Relaxed structures from a DFT study of interstitial O near the interface of amorphous Al2O3 on amorphous In3GaZn2O8

They can include metastable forms and reference structures, such as a clean host or a free molecule. Learned potentials proposed many of the starting structures, and made any amorphous part.

A periodic cell (Al52Ga10In30O159Zn20, charge -2), relaxed in r2SCAN:
271
Lattice="11 0 0 0 11 0 0 0 26.1985" pbc="T T T"
O 7.552 9.434 0.244
O 0.43 10.114 0.223
In 8.235 3.53 0.415
In 2.572 3.737 0.557
O 5.612 7.173 0.669
Zn 6.918 0.174 0.8
Zn 3.588 0.344 0.79
O 9.322 5.158 1.02
Ga 5.759 5.283 1.021
O 5.992 3.14 1.114
In 3.519 7.456 1.098
In 9.418 9.145 1.083
O 1.361 7.761 1.187
O 3.885 5.207 1.399
In 0.155 6.055 1.422
Zn 0.057 2.519 1.569
O 9.198 2.268 1.733
O 3.302 9.679 1.749
O 3.324 2.056 1.918
Zn 1.364 9.719 1.966
O 1.087 4.024 2.272
O 9.449 7.521 2.43
O 5.865 0.096 2.463
O 0.874 0.86 2.538
O 8.867 10.544 2.571
O 6.568 5.593 2.749
Zn 8.497 5.747 2.683
In 5.361 2.122 2.782
O 3.973 7.257 3.171
Zn 4.115 5.158 3.388
Ga 10.357 0.154 3.456
Ga 2.351 1.58 3.46
Zn 8.88 2.751 3.55
O 0.586 6.546 3.637
O 0.256 9.489 3.634
In 4.312 9.473 3.573
O 7.178 1.974 3.95
O 9.456 4.525 4.023
Ga 10.195 7.761 4.133
O 4.723 3.516 4.197
O 6.172 8.917 4.227
In 7.282 10.702 4.159
O 3.519 0.373 4.28
In 0.66 4.459 4.31
Zn 2.342 7.135 4.286
O 10.049 1.508 4.615
In 6.417 6.87 4.553
O 2.678 5.299 4.821
O 1.778 2.601 4.887
O 8.541 7.137 5.032
O 2.962 8.728 5.224
Zn 1.197 9.514 5.367
In 6.311 2.879 5.632
O 8.816 10.164 5.609
O 6.851 4.996 5.687
O 10.847 8.13 5.907
Zn 4.289 0.516 6.045
O 6.319 0.498 5.977
In 8.964 5.005 6.063
In 3.141 3.913 6.209
O 0.126 4.864 6.305
O 5.168 6.94 6.273
In 9.17 1.048 6.479
Zn 1.179 1.607 6.511
O 4.505 2.389 6.617
O 8.134 2.955 6.746
In 8.864 8.412 6.869
O 1.193 10.674 6.862
Zn 0.39 6.59 7.06
In 3.898 8.265 7.132
Zn 5.868 5.492 7.326
O 10.621 1.999 7.514
O 4.284 10.312 7.606
O 2.118 2.854 7.735
O 9.367 6.429 7.659
O 1.793 7.769 7.864
O 7.155 8.743 8.026
In 6.419 10.764 7.994
O 4.171 4.732 8.08
Ga 0.933 9.479 8.208
O 8.352 0.554 8.373
In 3.984 2.551 8.712
O 10.176 9.152 8.771
O 5.94 1.725 8.905
In 7.776 2.776 8.853
O 6.832 4.82 8.913
In 0.383 3.03 9.107
Zn 8.637 5.601 9.26
O 4.359 8.053 9.254
O 9.447 3.853 9.693
Zn 2.284 7.502 9.816
O 1.791 9.655 9.842
In 3.933 10.119 9.875
O 3.229 1.079 9.991
In 6.56 8.208 9.983
In 4.83 5.193 10.064
In 9.263 0.076 10.16
O 6.055 10.257 10.174
Ga 10.164 8.058 10.333
O 10.847 1.348 10.367
O 1.843 3.752 10.388
O 8.507 7.213 10.393
O 0.528 6.898 10.6
Zn 1.48 0.438 10.685
O 4.619 3.24 10.719
Zn 5.952 1.598 10.924
O 7.95 1.663 10.857
O 3.2 6.298 11.051
O 6.013 6.492 11.15
O 9.86 9.532 11.492
Ga 2.992 2.764 11.587
In 9.231 2.934 11.856
In 1.421 5.309 11.864
O 3.699 9.538 11.995
Zn 7.887 6.373 12.123
O 2.076 1.312 12.327
In 4.473 7.473 12.296
O 10.865 3.955 12.424
O 7.937 4.513 12.508
O 6.226 8.598 12.604
O 5.275 1.237 12.685
Zn 5.466 10.356 12.832
O 2.874 4.075 12.876
O 9.99 1.382 13.278
Ga 9.888 8.995 13.286
O 8.664 7.608 13.418
Ga 0.812 1.458 13.622
In 2.415 9.458 13.63
O 0.583 8.372 13.691
O 0.859 5.67 13.989
O 3.37 7.533 13.982
O 5.649 3.935 14.054
Ga 5.827 2.101 14.204
Al 7.495 4.243 14.211
Al 10.918 4.221 14.159
O 7.65 2.43 14.423
Zn 3.821 4.45 14.42
O 1.26 10.935 14.546
In 7.077 8.448 14.56
O 6.293 10.401 14.663
O 0.854 2.872 14.786
O 9.35 9.933 14.798
O 9.355 4.527 14.905
Al 0.686 7.093 14.93
In 9.095 1.106 15.189
O 7.23 5.791 15.217
O 3.018 9.396 15.688
O 10.125 7.253 15.792
Al 3.591 7.637 15.848
O 5.171 1.551 15.901
O 3.987 5.777 15.885
Al 8.904 5.941 15.932
O 5.556 7.679 15.912
O 1.866 6.905 16.188
Al 6.093 0.054 16.267
O 2.963 3.506 16.331
Al 5.746 5.823 16.324
Al 9.68 8.943 16.277
Al 1.759 10.518 16.252
Al 1.121 2.671 16.584
O 8 8.456 16.609
O 7.787 0.412 16.74
O 10.233 2.142 16.722
Al 2.319 5.199 16.688
O 1.916 1.129 16.87
O 5.737 4.096 16.867
O 0.214 9.684 16.884
Al 4.465 2.816 17.034
O 0.617 4.382 17.016
O 5.455 9.854 17.383
Al 9.542 3.602 17.491
O 8.809 5.196 17.487
Al 6.45 8.244 17.49
O 3.792 7.787 17.829
O 7.882 2.907 17.931
O 6.464 6.369 17.966
O 2.508 10.238 18.185
Al 7.92 1.221 18.302
Al 6.803 4.312 18.331
Al 4.033 9.441 18.326
O 2.487 5.342 18.435
O 4.113 1.763 18.471
Al 0.744 9.604 18.617
Al 2.416 1.093 18.737
O 1.341 2.606 18.736
Al 2.665 6.993 18.932
Al 1.04 4.414 19.049
O 6.5 0.674 19.146
O 1.261 8.008 19.141
O 10.124 3.54 19.215
O 6.762 8.563 19.232
O 10.094 9.124 19.286
O 0.672 0.229 19.409
O 9.285 0.917 19.36
O 5.395 3.805 19.368
Al 10.81 1.9 19.534
O 10.987 5.785 19.485
Al 7.183 6.813 19.696
Al 5.379 1.986 19.831
O 7.58 4.851 19.894
Al 10.623 7.478 19.948
Al 9.38 5.114 19.995
O 8.893 6.909 20.081
O 4.449 9.409 20.103
Al 6.302 10.072 20.264
Al 9.459 10.409 20.288
O 3.391 6.801 20.515
O 2.781 0.863 20.612
O 1.804 4.293 20.854
O 5.898 6.405 20.873
Al 6.031 4.537 21.064
O 7.921 10.298 21.072
Al 1.098 0.207 21.234
O 6.25 2.73 21.24
O 5.372 0.443 21.274
O 0.367 1.907 21.252
Al 4.798 7.782 21.255
Al 3.717 10.562 21.435
Al 2.946 5.461 21.571
O 2.04 9.709 21.556
O 9.751 4.696 21.712
O 0.129 7.403 21.658
O 10.491 10.47 21.692
O 6.135 8.82 21.906
Al 1.382 3.053 22.048
O 4.346 4.511 22.136
Al 6.52 1.48 22.414
Al 1.701 8.107 22.395
Al 0.137 5.721 22.536
O 3.636 8.175 22.605
Al 7.55 9.533 22.622
O 8.232 2.09 22.76
Al 8.658 3.868 22.83
O 7.15 4.791 22.814
O 1.914 6.256 22.769
O 2.771 2.417 23.017
O 0.65 4.013 23.288
O 3.906 10.859 23.311
O 9.027 8.934 23.432
Al 10.545 10.086 23.397
O 0.99 0.409 23.538
Al 4.187 3.376 23.483
O 6.875 10.961 23.518
O 5.579 2.292 23.751
Al 2.627 0.878 23.884
O 0.742 8.784 23.877
O 10.143 5.926 24.015
Al 6.595 5.718 24.195
O 5.004 6.325 24.199
Al 4.12 7.786 24.216
Al 5.323 10.683 24.35
Al 8.687 1.591 24.384
Al 9.337 7.421 24.407
O 9.276 3.415 24.564
O 9.839 0.308 24.654
O 7.601 7.116 24.758
O 5.341 8.995 24.827
Al 10.971 4.117 24.887
O 4.05 3.386 25.289
Al 0.54 0.695 25.384
O 2.805 8.004 25.364
O 2.365 0.795 25.598
Al 5.66 2.463 25.593
O 6.683 4.679 25.642
Al 1.021 8.436 25.633
O 7.474 1.736 25.679
O 0.381 2.46 25.822
Al 6.565 8.154 25.789
O 5.184 0.656 25.855
O 10.252 7.841 25.861
O 1.072 5.028 25.964

A periodic cell (Al52Ga10In30O159Zn20, charge -2), relaxed in r2SCAN:
271
Lattice="11 0 0 0 11 0 0 0 26.1985" pbc="T T T"
In 8.466 3.542 0.165
O 7.471 9.398 0.301
O 0.411 10.11 0.295
In 2.407 3.586 0.546
O 5.575 7.035 0.626
Zn 3.608 0.294 0.833
Zn 6.866 0.17 0.869
O 9.278 5.252 0.97
Ga 5.693 5.139 1.071
In 3.468 7.349 1.086
O 5.873 3.156 1.178
O 1.319 7.716 1.195
In 9.351 9.144 1.163
O 3.778 5.125 1.407
In 0.154 5.984 1.478
O 9.114 2.325 1.694
Zn 10.992 2.4 1.686
O 3.272 9.615 1.76
O 3.257 1.981 1.963
Zn 1.334 9.691 2.007
O 0.991 4.004 2.303
O 5.796 0.076 2.498
O 9.352 7.519 2.493
Zn 8.435 5.716 2.643
O 8.811 10.576 2.604
O 0.819 0.774 2.658
In 5.284 2.108 2.824
O 6.515 5.559 2.78
O 3.932 7.205 3.166
Zn 4.017 5.11 3.379
Ga 2.313 1.498 3.511
Zn 8.783 2.764 3.507
Ga 10.291 0.087 3.582
In 4.282 9.41 3.573
O 0.534 6.508 3.658
O 0.197 9.424 3.667
O 7.109 1.956 3.963
O 9.397 4.521 4.021
Ga 10.146 7.715 4.164
O 6.145 8.883 4.239
In 7.237 10.679 4.18
O 3.505 0.31 4.317
O 4.654 3.505 4.259
In 0.6 4.406 4.343
Zn 2.297 7.094 4.282
O 9.965 1.542 4.613
In 6.389 6.828 4.554
O 2.607 5.265 4.843
O 1.75 2.553 4.914
O 8.501 7.115 5.094
O 2.943 8.67 5.23
Zn 1.181 9.456 5.373
O 8.853 10.157 5.578
In 6.3 2.849 5.665
O 6.822 4.953 5.702
O 10.834 8.082 5.936
O 6.34 0.464 6.009
Zn 4.295 0.453 6.061
In 8.926 5.002 6.07
In 3.159 3.848 6.165
O 0.067 4.809 6.334
O 5.158 6.9 6.281
In 9.142 1.046 6.487
Zn 1.189 1.554 6.544
O 4.502 2.321 6.634
O 8.123 2.942 6.782
In 8.865 8.4 6.88
O 1.227 10.622 6.865
Zn 0.369 6.536 7.082
In 3.882 8.214 7.132
Zn 5.862 5.462 7.341
O 10.627 1.911 7.549
O 4.298 10.255 7.614
O 2.114 2.843 7.73
O 9.358 6.412 7.689
O 1.786 7.718 7.875
O 7.156 8.728 8.02
In 6.423 10.745 8.023
O 4.174 4.69 8.079
Ga 0.93 9.432 8.206
O 8.355 0.527 8.394
In 3.982 2.53 8.707
O 10.174 9.127 8.772
O 5.949 1.705 8.912
In 7.785 2.766 8.883
O 6.832 4.803 8.934
In 0.384 3.014 9.093
Zn 8.641 5.576 9.278
O 4.371 8.005 9.251
O 9.469 3.841 9.718
Zn 2.26 7.461 9.822
O 1.791 9.612 9.841
In 3.934 10.077 9.852
O 3.235 1.036 9.953
In 6.556 8.165 9.954
In 4.814 5.17 10.062
In 9.27 0.078 10.184
O 6.057 10.215 10.198
Ga 10.153 8.029 10.323
O 10.858 1.34 10.387
O 1.834 3.71 10.4
O 8.493 7.193 10.41
Zn 1.488 0.414 10.641
O 0.504 6.858 10.605
O 4.62 3.211 10.712
Zn 5.967 1.61 10.913
O 7.968 1.674 10.88
O 3.186 6.274 11.048
O 6.005 6.468 11.153
O 9.837 9.5 11.488
Ga 2.997 2.725 11.584
In 9.278 2.939 11.887
In 1.412 5.264 11.874
O 3.73 9.505 11.969
Zn 7.874 6.357 12.13
O 2.115 1.241 12.301
In 4.481 7.447 12.279
O 10.896 3.935 12.534
O 7.886 4.484 12.47
O 6.245 8.572 12.622
O 5.278 1.219 12.66
O 2.937 4.068 12.836
Zn 5.5 10.338 12.757
O 10.002 1.315 13.247
Ga 9.903 8.966 13.269
O 8.684 7.557 13.465
Ga 0.823 1.387 13.572
O 0.604 8.348 13.635
In 2.442 9.448 13.589
O 0.968 5.651 14.003
O 3.388 7.516 13.966
Ga 5.871 2.053 14.165
O 5.662 3.892 14.189
Al 7.513 4.214 14.182
Al 0.044 4.192 14.316
O 7.687 2.404 14.393
Zn 3.812 4.434 14.412
In 7.105 8.501 14.544
O 1.264 10.872 14.526
O 6.336 10.457 14.636
O 1.005 2.767 14.717
O 9.359 4.53 14.805
O 9.373 9.918 14.78
Al 0.737 7.098 14.887
In 9.134 1.089 15.179
O 7.211 5.755 15.206
O 3.098 9.405 15.641
Al 8.925 5.971 15.767
O 10.176 7.253 15.766
Al 3.631 7.653 15.815
O 5.226 1.583 15.887
O 4.017 5.796 15.899
O 5.596 7.71 15.901
O 1.9 6.965 16.17
Al 1.821 10.491 16.221
Al 6.12 0.073 16.25
O 3.018 3.571 16.252
Al 5.754 5.865 16.333
Al 9.742 8.945 16.254
Al 1.235 2.65 16.544
O 0.525 4.422 16.529
O 10.328 2.121 16.608
Al 2.245 5.223 16.608
O 8.055 8.499 16.588
O 7.789 0.451 16.775
O 2.045 1.105 16.802
Al 4.526 2.881 16.936
O 0.26 9.687 16.875
O 5.765 4.18 17.166
Al 9.816 3.656 17.329
O 8.815 5.15 17.31
O 5.496 9.866 17.373
Al 6.523 8.292 17.463
O 3.839 7.781 17.834
O 6.586 6.446 17.902
O 8.086 2.917 17.976
Al 7.288 4.495 18.082
O 2.566 10.205 18.137
Al 7.867 1.243 18.345
Al 4.086 9.437 18.326
O 4.203 2.007 18.408
O 2.263 5.398 18.374
O 1.552 2.783 18.481
Al 0.794 9.632 18.607
Al 2.384 1.183 18.653
Al 2.664 7.005 18.883
O 10.361 3.777 19.053
O 1.21 7.948 19.073
O 6.442 0.606 19.192
O 6.816 8.567 19.234
Al 1.182 4.323 19.327
O 10.124 9.17 19.281
O 0.843 0.226 19.424
O 9.234 0.957 19.457
Al 7.216 6.813 19.629
O 8.999 6.778 19.744
O 7.404 4.877 19.836
Al 5.02 1.582 19.932
Al 10.643 7.508 19.963
Al 10.116 2.34 20.127
O 4.516 9.438 20.13
O 0.183 5.671 20.319
Al 6.382 10.023 20.309
Al 9.482 10.409 20.3
O 3.289 0.948 20.401
Al 9.335 5.047 20.358
O 3.48 6.801 20.431
O 2.179 4.141 20.842
O 5.843 2.9 20.921
O 5.949 6.478 20.896
O 9.149 3.348 21.127
O 7.976 10.217 21.108
Al 1.018 0.28 21.18
O 0.527 2.009 21.184
Al 6.069 4.707 21.303
Al 4.809 7.829 21.255
O 5.546 0.437 21.423
Al 3.807 10.575 21.498
Al 2.978 5.547 21.572
O 0.089 7.839 21.645
O 2.098 9.942 21.591
O 10.459 10.631 21.719
O 6.141 8.84 21.942
Al 1.462 3.139 22.101
O 9.328 5.518 22.105
Al 6.392 1.818 22.279
O 4.353 4.643 22.256
Al 0.074 6.055 22.295
Al 1.695 8.302 22.42
O 1.88 6.449 22.577
O 3.635 8.281 22.579
Al 7.571 9.495 22.666
Al 8.71 3.884 22.777
O 7.022 4.647 22.832
O 8.026 2.066 22.932
O 0.575 4.252 23.043
O 2.749 2.44 23.084
O 3.949 10.912 23.323
O 9.065 8.951 23.422
Al 10.558 10.159 23.423
O 0.928 0.534 23.577
Al 4.129 3.448 23.561
O 5.504 2.342 23.718
O 6.992 10.816 23.765
Al 2.604 0.857 23.912
O 0.815 8.946 23.922
O 5.049 6.399 24.128
O 10.581 6.352 24.053
Al 6.586 5.664 24.228
Al 4.093 7.813 24.213
Al 8.245 1.021 24.33
Al 9.34 7.497 24.432
Al 5.322 10.69 24.426
O 9.38 3.867 24.482
Al 10.962 4.711 24.63
O 9.778 0.264 24.693
O 7.62 7.064 24.762
O 5.289 8.995 24.886
O 3.998 3.408 25.329
O 2.762 7.93 25.349
Al 0.55 0.662 25.473
O 2.41 0.593 25.593
Al 5.671 2.569 25.635
O 6.611 4.524 25.597
O 7.443 1.756 25.712
Al 0.979 8.442 25.667
Al 6.524 8.093 25.811
O 5.186 0.711 25.879
O 1.07 5.037 25.949
O 10.178 7.957 25.901
O 0.57 2.335 26.056

A periodic cell (Al52Ga10In30O159Zn20, charge -2), relaxed in r2SCAN:
271
Lattice="11 0 0 0 11 0 0 0 26.1985" pbc="T T T"
O 0.409 10.152 0.213
In 8.343 3.499 0.299
O 7.532 9.426 0.257
In 2.611 3.727 0.521
Zn 3.589 0.352 0.717
O 5.615 7.152 0.658
Zn 6.843 0.159 0.785
Ga 5.777 5.243 1.023
O 9.32 5.167 1.036
O 5.999 3.167 1.101
In 3.522 7.452 1.078
In 9.388 9.151 1.119
O 1.363 7.774 1.185
O 3.893 5.196 1.38
In 0.164 6.053 1.433
Zn 0.086 2.513 1.545
O 9.224 2.271 1.711
O 3.303 9.703 1.718
O 3.322 2.048 1.883
Zn 1.365 9.757 1.951
O 1.099 4.018 2.268
O 9.434 7.52 2.446
O 5.844 0.094 2.462
O 0.88 0.862 2.543
O 8.863 10.553 2.6
In 5.37 2.131 2.749
Zn 8.486 5.729 2.684
O 6.556 5.596 2.761
O 3.96 7.263 3.152
Ga 2.365 1.591 3.449
Zn 4.113 5.155 3.378
Ga 10.362 0.163 3.467
Zn 8.877 2.748 3.516
In 4.307 9.485 3.546
O 0.585 6.541 3.635
O 0.258 9.492 3.631
O 7.177 1.97 3.94
O 9.45 4.516 4.031
Ga 10.196 7.758 4.133
O 4.718 3.502 4.176
O 6.159 8.924 4.229
In 7.277 10.705 4.164
O 3.514 0.374 4.28
In 0.656 4.449 4.301
Zn 2.343 7.133 4.277
O 10.044 1.519 4.621
In 6.416 6.877 4.556
O 2.683 5.295 4.818
O 1.781 2.598 4.887
O 8.541 7.134 5.043
O 2.959 8.731 5.213
Zn 1.197 9.52 5.362
In 6.304 2.885 5.614
O 8.812 10.171 5.62
O 6.845 4.998 5.694
O 10.85 8.128 5.906
Zn 4.289 0.527 6.042
O 6.319 0.506 5.983
In 8.963 4.997 6.067
In 3.119 3.914 6.222
O 0.131 4.862 6.299
O 5.154 6.933 6.268
In 9.156 1.057 6.483
Zn 1.166 1.607 6.509
O 4.506 2.403 6.622
O 8.113 2.957 6.762
In 8.874 8.406 6.857
O 1.175 10.671 6.867
Zn 0.393 6.583 7.059
In 3.891 8.272 7.115
Zn 5.851 5.485 7.327
O 10.61 2.015 7.51
O 4.283 10.319 7.61
O 2.112 2.835 7.748
O 9.37 6.42 7.671
O 1.788 7.768 7.864
O 7.152 8.734 7.98
In 6.421 10.764 7.995
O 4.159 4.731 8.096
Ga 0.924 9.474 8.213
O 8.348 0.558 8.392
In 3.982 2.551 8.718
O 10.171 9.146 8.794
O 5.932 1.713 8.935
In 7.762 2.772 8.87
O 6.813 4.842 8.937
In 0.358 3.005 9.13
O 4.367 8.035 9.23
Zn 8.646 5.586 9.272
O 9.422 3.833 9.719
Zn 2.284 7.501 9.812
O 1.809 9.648 9.835
In 6.556 8.159 9.902
In 3.95 10.112 9.878
O 3.247 1.08 10.025
In 4.825 5.208 10.079
In 9.239 0.06 10.186
O 6.075 10.2 10.167
Ga 10.152 8.046 10.349
O 10.842 1.308 10.373
O 1.827 3.734 10.392
O 8.498 7.193 10.42
O 0.527 6.897 10.607
Zn 1.484 0.416 10.69
O 4.619 3.249 10.731
O 7.931 1.65 10.894
Zn 5.934 1.632 10.958
O 3.203 6.312 11.053
O 6.01 6.53 11.184
O 9.835 9.51 11.524
Ga 2.979 2.739 11.583
In 9.183 2.903 11.943
In 1.418 5.304 11.852
O 3.694 9.535 11.999
Zn 7.864 6.376 12.174
O 2.05 1.297 12.335
In 4.476 7.49 12.321
O 10.821 3.975 12.411
O 7.885 4.507 12.582
O 5.262 1.24 12.719
O 2.892 4.086 12.839
O 6.183 8.64 12.755
Zn 5.454 10.38 12.891
Ga 9.874 8.973 13.318
O 9.96 1.371 13.365
O 8.634 7.594 13.493
Ga 0.78 1.421 13.634
In 2.404 9.446 13.627
O 0.574 8.364 13.702
O 0.869 5.663 13.986
O 3.333 7.498 13.979
Al 10.934 4.209 14.144
Ga 5.889 1.952 14.295
O 5.639 3.818 14.268
Al 7.47 4.181 14.278
O 7.692 2.391 14.448
Zn 3.809 4.402 14.402
In 7.116 8.617 14.628
O 1.28 10.925 14.572
O 0.927 2.886 14.73
O 6.383 10.601 14.783
Al 0.711 7.083 14.931
O 9.358 9.905 14.851
O 9.407 4.505 14.966
O 7.239 5.654 15.342
In 9.057 1.065 15.353
O 3.036 9.362 15.671
O 10.168 7.243 15.836
Al 3.613 7.617 15.83
O 4.003 5.753 15.886
Al 8.932 5.947 15.927
O 5.594 7.637 15.878
O 5.22 1.573 16.019
O 1.882 6.885 16.199
O 2.967 3.526 16.263
Al 9.735 8.941 16.341
Al 1.812 10.503 16.267
Al 5.729 5.826 16.364
Al 6.179 0.119 16.513
Al 1.183 2.648 16.511
O 8.046 8.438 16.632
O 10.381 2.107 16.678
Al 2.324 5.194 16.684
O 2.004 1.13 16.864
O 0.276 9.687 16.925
O 7.843 0.446 16.983
Al 4.484 2.885 16.98
O 0.618 4.343 17.034
O 5.682 4.186 17.235
O 5.435 9.727 17.296
Al 9.711 3.569 17.436
O 8.865 5.177 17.513
Al 6.485 8.227 17.467
O 8.009 2.905 17.782
O 3.829 7.723 17.842
O 6.579 6.397 17.936
Al 7.231 4.457 18.108
O 2.584 10.226 18.157
Al 4.077 9.378 18.336
O 2.516 5.296 18.436
O 4.075 2.085 18.459
Al 2.475 1.114 18.701
Al 7.811 1.384 18.729
Al 0.829 9.598 18.66
O 1.368 2.579 18.77
Al 2.699 6.946 18.946
O 6.164 0.46 18.957
Al 1.079 4.371 19.087
O 9.456 0.751 19.183
O 10.145 3.495 19.224
O 1.316 7.976 19.151
O 6.751 8.527 19.222
O 10.157 9.062 19.261
O 0.853 0.2 19.538
Al 10.847 1.834 19.514
O 0.004 5.729 19.523
Al 7.175 6.808 19.676
Al 4.971 1.573 19.93
O 7.434 4.8 19.862
Al 10.642 7.431 19.921
Al 9.374 5.031 20.033
O 8.888 6.823 20.05
O 4.476 9.35 20.14
Al 6.318 10.03 20.221
Al 9.459 10.338 20.217
O 3.292 0.862 20.387
O 7.6 1.989 20.376
O 3.405 6.783 20.541
O 1.863 4.312 20.878
O 5.884 6.433 20.861
O 5.434 3 20.987
O 7.942 10.125 20.993
O 0.432 1.914 21.247
Al 6.009 4.695 21.297
Al 4.782 7.794 21.282
Al 0.951 0.201 21.42
O 5.567 0.392 21.352
Al 3.782 10.506 21.471
O 0.133 7.46 21.627
O 2.06 9.828 21.563
Al 2.921 5.518 21.663
O 10.394 10.43 21.705
Al 6.685 1.85 21.845
O 9.73 4.718 21.758
O 6.115 8.777 21.987
Al 1.391 3.091 22.061
O 4.333 4.729 22.353
Al 1.687 8.168 22.4
Al 0.136 5.788 22.536
O 3.6 8.259 22.59
Al 7.577 9.458 22.588
O 7.125 4.785 22.791
O 1.884 6.345 22.796
O 8.192 2.172 22.867
O 2.792 2.376 22.92
Al 8.707 3.881 22.947
O 0.691 4.069 23.285
O 3.94 10.888 23.286
O 0.98 0.439 23.431
Al 4.234 3.297 23.384
O 9.033 8.841 23.405
Al 10.473 10.002 23.405
O 5.67 2.27 23.597
O 7.11 10.831 23.671
Al 2.626 0.872 23.852
O 0.755 8.829 23.879
O 10.243 6.038 24.02
Al 8.292 1.083 24.241
Al 6.575 5.733 24.214
O 5.08 6.525 24.199
Al 4.127 7.936 24.216
Al 5.414 10.808 24.27
Al 9.33 7.413 24.466
O 9.806 0.247 24.589
O 9.298 3.719 24.616
O 7.617 7.081 24.811
O 5.337 9.12 24.847
Al 0.007 4.177 24.887
O 4.06 3.343 25.194
Al 0.481 0.717 25.334
O 2.803 8.069 25.36
O 2.317 0.775 25.545
Al 5.718 2.551 25.519
O 6.618 4.589 25.564
O 7.473 1.712 25.675
Al 1.016 8.474 25.65
O 5.182 0.736 25.795
O 0.367 2.475 25.78
Al 6.528 8.164 25.763
O 10.248 7.89 25.887
O 1.118 5.044 25.977
